{"compound": "tetragonal Nb₂PtPd₉", "space_group": "P4/mmm", "method": "rMS-RPBEl", "DOS near E_F (about ±0.4 eV) [states/eV per atom]": 0.479}
{"compound": "tetragonal MnIr₂Al₃", "space_group": "P4/mmm", "method": "r2SCAN+rVV10", "DOS near E_F (about ±0.4 eV) [states/eV per atom]": 0.301, "DOS spin polarization near E_F [%]": -19.35, "maximum spin magnetic moment on a single atom [Bohr magnetons]": 3.031}
{"compound": "cubic MgCo", "space_group": "Fd3̄m", "system": "Mn-for-Co substitution (site 1 of 2), 1 in 12", "method": "DFT-HSE06", "remark": "doubtful: the cell isn't fully relaxed", "DOS near E_F (about ±0.4 eV) [states/eV per atom]": 0.322, "DOS spin polarization near E_F [%]": -9.08, "cell spin magnetic moment [Bohr magnetons]": 25.9, "maximum spin magnetic moment on a single atom [Bohr magnetons]": 4.112}
{"compound": "tetragonal Mo₂CoNi", "space_group": "P4/mmm", "method": "DFT-PBEsol", "DOS near E_F (about ±0.4 eV) [states/eV per atom]": 0.938, "maximum spin magnetic moment on a single atom [Bohr magnetons]": 0.000}